Computed values

interstitial H at the coincidence interface of Al3Sc(111) with N-terminated TiN(111), one solute atom per 0.87 nm², matched at 1:4 surface cells, rotated by 0°, TiN strained by -3.4% and -3.4% / r²SCAN (remark: not checked against measurements; an idealized interface, with no sites tried inside the TiN; the conductor would break within itself first) / free-surface segregation energy from an interstitial site in bulk Al3Sc (negative if bound) (solute on the TiN fracture surface): -2.26 eV